First-principles data

rev-vdW-DF2 predicts that the reaction MoO2(acac)2* → MoO(acac)2* + O* on Mo(110) precovered with 9.1 NH per nm² (1.75 nm² cell, acac: acetylacetonate) (remark: the layer has a lower arrangement that the search missed; the barrier may be too high, as the path starts above the reactants' lowest state; the layer rearranges into a higher form than its reference, and a lower one may exist) has a Mo-O distance in the transition state (breaking bond) of 2.90 Å, a magnitude of the transition state's imaginary frequency (rigid slab) of 256 cm-1, a net Bader charge on the adsorbate in the transition state of -2.49 e and a zero-point correction to the forward barrier of -0.04 eV.

TASK predicts that interstitial O near the interface of amorphous HfO2 on amorphous InGaZnO4 (0.0 Å into the amorphous HfO2 from interface 1, bonded to 2 O at charge +2, bonded to 1 Ga + 1 Hf + 1 Zn at charge -2) (remark: one site in one model; shallow levels aren't counted; includes a wider rearrangement of the stack; the defect moves or rebonds away from this site; its depth differs with its charge) has a stable charge with the Fermi level at the VBM of amorphous InGaZnO4 of 1 e and a stable charge with the Fermi level at the CBM of amorphous InGaZnO4 of -2 e.

HSE06 on r2SCAN+rVV10 geometries predicts that wurtzite AlN with 16.7% Ca and 16.7% Hf on the cation sublattice (+1% biaxially strained (0001) film, disorder represented by a single Al₃₂Ca₈Hf₈N₄₈ SQS, concerted polarization flip through the flat-layered hexagonal structure) has a calculated band gap (at the transition state) of 1.87 eV.

LAK on r2SCAN geometries predicts that an O atom (bonded to 3 Ga and 1 Zn; to 2 Ga and 1 Zn without the defect; 2.33 Å from the defect) at an O vacancy holding two H (charge +2; as one H on metal and a hydroxyl; the missing O was bonded to 2 Ga and 1 Zn; nearest metals Ga at 1.7 Å, Ga at 1.9 Å, Zn at 2.3 Å, Zn at 2.7 Å and Ga at 3.4 Å) in amorphous Ga-Zn oxide (Ga:Zn = 1:1) (remark: such values missed their lab check; a learned potential made the glass) has a quadrupole coupling C_Q of ¹⁷O of -3.58 MHz.

optB88-vdW//rev-vdW-DF2 gives the reaction CpH* → (Cp)* + H* on Pt(111) (remark: the same calculation in rev-vdW-DF2 missed its lab check) an activation barrier from the adsorbed reactant of 0.84 eV and an energy of the transition state relative to the gas-phase reactant of -1.41 eV.

r2SCAN predicts that an In atom (bonded to 6 O; 2.91 Å from the defect) at interstitial H (charge +1; as a hydroxyl; nearest metals Ga at 2.5 Å, In at 2.6 Å, In at 2.9 Å, Ga at 3.1 Å and Ga at 3.2 Å) in amorphous oxide of In and Ga in the atomic ratio 1:1 (remark: not checked against measurements; a learned potential made the glass; without the cell's charged background, about 0.2 eV higher per unit of positive charge; with the core hole its sign may differ) has an initial-state In 1s binding-energy shift (relative to its element's mean in the defect-free film) of 0.06 eV and an initial-state In 1s binding-energy shift (relative to the same atom without the defect) of 0.37 eV.

detailed balance with unit sticking on RPBE//rev-vdW-DF2 gives Al(C₂H₅)I₂ adsorbed on Al/Cu-terminated θ-CuAl₂(101) (remark: the same calculation in rev-vdW-DF2 missed its lab check on binding energies; some starts fell apart, so it may be short-lived) a log10 of the desorption rate constant in s⁻¹ (200 °C) of 10.0, a log10 of the desorption rate constant in s⁻¹ (300 °C) of 11.2 and a log10 of the desorption rate constant in s⁻¹ (400 °C) of 12.1.

PBEsol on HSE06 geometries predicts that Hg on Sn's site in rutile SnO2 (space group P42/mnm) (charge 0, spin 1, about D2h symmetry, nucleus: Hg with 6 O at 2.13 to 2.17 Å, part of the defect and with the most spin) (remark: the isotropic part lacks core polarization) has an isotropic ¹⁹⁹Hg hyperfine coupling a of -588 MHz and an axial ¹⁹⁹Hg hyperfine coupling b (A∥ = a + 2b) of -14.5 MHz.

r2SCAN on HSE06 geometries predicts that a manganese atom occupying a zirconium lattice site in monoclinic ZrO₂ (space group P2₁/c, no. 14) (charge +1, spin 2, about C1 symmetry, nucleus: Mn with 6 O at 1.83 to 2.05 Å, part of the defect and with the most spin) has a net spin on the atom (in its Voronoi cell) of 2.851 electrons.

binary-encounter-Bethe (BEB) theory on G0W0 levels//ωB97X-D3(BJ) gives gaseous Si(O)MeCl (name: chloro(methyl)oxosilicon) (remark: not checked against measurements) an electron energy at the peak of the ionization cross section of 75 eV.

PBEsol ΔSCF on r2SCAN+rVV10 geometries gives a C atom (in C2H6N; bonded to 3 H and N; one of 2 alike) of the adsorbed product of the step Hf(NMe2)4 → Hf(NMe2)3* + NMe2* on O-covered W(110) (0.50 ML, threefold sites, 2×1) (surface coverage 0.88 nm⁻²) (remark: its lab check passed, but had no case like this; the product may have lower forms) a core-level C 1s binding energy (from the Fermi level, calibrated to one measured line) of 285.21 eV.

HSE06 predicts that an O vacancy with 2 La substituting for 2 neighboring Hf near the a-HfO₂/a-SiO₂ interface (2.7 Å into the a-HfO₂ from interface 1) (remark: one site in one model; a metastable level; includes a wider rearrangement of the stack; involves a charge at which the stack's own anions bond to each other; this method missed its lab check) has a transition level above valence band of amorphous HfO2 (+2/+1) of 1.68 eV.

LDA gives Mg/Ti co-doped rocksalt Al₀.₇₅Sc₀.₂₅N with 8.33% Mg and 8.33% Ti on the cation sites (zero pressure, one Al₂₈Sc₁₂Ti₄Mg₄N₄₈ SQS) (remark: the same calculation in r2SCAN+rVV10 missed its lab check) an energy relative to the wurtzite phase of -44.0 meV per formula unit.

transition-state theory with Eckart tunneling on ωB97M-V//ωB97X-D3(BJ) predicts that the homogeneous gas-phase protolytic reaction between Si(CH₃)₂(NH₂)₂ and NH₃ producing Si(CH₃)(NH₂)₃ and CH₄ (remark: this method missed its lab check on rates) has a log10 of the rate constant in cm³ molecule⁻¹ s⁻¹ (100 °C, high-pressure limit) of -39.0, a log10 of the rate constant in cm³ molecule⁻¹ s⁻¹ (200 °C, high-pressure limit) of -33.9, a log10 of the rate constant in cm³ molecule⁻¹ s⁻¹ (300 °C, high-pressure limit) of -30.4 and a log10 of the rate constant in cm³ molecule⁻¹ s⁻¹ (400 °C, high-pressure limit) of -28.0.

PBEsol + Landauer transport predicts that Ru at the Σ3 (112)[1-10] symmetric tilt grain boundary in fcc Rh (substituting for Rh, 1.41 solute atoms per nm²) (remark: the same calculation in r2SCAN missed its lab check on pure metals' clean boundaries; the solute hardly binds there; the solute's site lies off the boundary plane; may not be converged) has a specific resistance added to the clean boundary's of 0.012 fΩ m², a specific resistance of 0.397 fΩ m², a mean electron reflection probability of 47.7 % and a Landauer conductance per area of 1.200 ×10¹⁵ S/m².

BEEF-vdW on rescaled rev-vdW-DF2 geometries predicts that atomic P on the Si-terminated hexagonal MoSi2(10-11) surface (1.4 P/nm², most stable site) (remark: the same calculation in rev-vdW-DF2 missed its lab check on pure metals) has an adsorption energy (P taken from gaseous PH3 minus 3/2 H2, negative if exothermic) of -1.29 eV.

PBEsol on HSE06 geometries gives Lu on Hf's site next to W on Hf's site in monoclinic HfO2 (space group P21/c) (charge -1, spin 1, about C1 symmetry, nucleus: Hf with 7 O at 2.04 to 2.24 Å, 3.4 Å from the atom with the most spin) (remark: hardly checked against measurements for such a metal; the isotropic part lacks core polarization) an isotropic ¹⁷⁷Hf hyperfine coupling a of 6.52 MHz and an axial ¹⁷⁷Hf hyperfine coupling b (A∥ = a + 2b) of 0.17 MHz.

binary-encounter-Bethe (BEB) theory on G0W0 levels//ωB97X-D3(BJ) predicts that gaseous La(OMe)2 (name: dimethoxolanthanum) (remark: not checked against measurements) has an electron-impact ionization rate coefficient (Maxwellian electrons, kT = 2 eV) of 4.1e-15 m³/s, an electron-impact ionization rate coefficient (Maxwellian electrons, kT = 3 eV) of 1.4e-14 m³/s, an electron-impact ionization rate coefficient (Maxwellian electrons, kT = 5 eV) of 4.7e-14 m³/s and an electron-impact ionization rate coefficient (Maxwellian electrons, kT = 10 eV) of 1.6e-13 m³/s.

r2SCAN gives V_O + H near the interface of a-HfO₂ on a-Al₂O₃ (0.9 Å into the a-Al₂O₃ from interface 1) (remark: one site in one model; includes a wider rearrangement of the stack; not checked against measurements) a binding energy (positive if bound) relative to interstitial H 4.6 Å into the amorphous Al2O3 (Fermi level at the CBM of amorphous HfO2) of 0.37 eV.

HSE06 on r2SCAN geometries gives a Ga atom (bonded to 4 O at 1.79 to 1.92 Å) in a-Ga₂O₃ (defect-free quenched configuration #7) (remark: such values missed their lab check; a learned potential made the glass) a quadrupole coupling C_Q of ⁷¹Ga of -19.9 MHz.

DD-PBE0 on HSE06 geometries predicts that gold on a lattice site complexed with interstitial vanadium in Si (charge +1, spin 1/2, about C2v symmetry, nucleus: V with 9 Si at 2.43 to 2.77 Å and 1 Au at 2.75 Å, part of the defect and with the most spin) (remark: transition-metal guests' couplings missed their lab check; the ground state is unsure; may be spin-contaminated; the orbital term is left out, and may be large) has an isotropic ⁵¹V hyperfine coupling a of -137 MHz and an axial ⁵¹V hyperfine coupling b (A∥ = a + 2b) of 28.8 MHz.

r2SCAN+rVV10 gives the initially clean α-Al₂O₃(1-102) surface after adsorption of 8.2 HF molecules per nm² (1.22 nm² surface cell) a mean Bader charge (added H bonded to 1 O) of 0.66 e and a mean H-O bond length (added H bonded to 1 O) of 0.984 Å.

RPBE//rev-vdW-DF2 gives the reaction CH3CH(CH3)NCC* → CH3CH(CH3)N* + C2* on Co/Si-terminated CoSi2(110) an activation barrier from the adsorbed reactant of 0.54 eV.

r2SCAN with a full core hole predicts that an O atom (neighbours Zn at 1.95 Å (which has 4 O), Zn at 1.98 Å (4 O), Zn at 1.98 Å (4 O), Zn at 2.04 Å (4 O)) in amorphous 2:1:3 indium-gallium-zinc oxide (pristine, quenched model 4, 1 eV broadening, energies calibrated against the measured ZnO peak) (remark: not checked against measurements; a learned potential made the glass) has a peak cross-section of the O K-edge absorption (1st of 3 peaks) of 0.76 Mb, a peak cross-section of the O K-edge absorption (2nd of 3 peaks) of 1.14 Mb and a peak cross-section of the O K-edge absorption (3rd of 3 peaks) of 0.41 Mb.